Computed values

MgHfCoGa (space group F-43m), on the lattice of MgHfRhGa; PBEsol; theoretical band-gap energy: 0.0 eV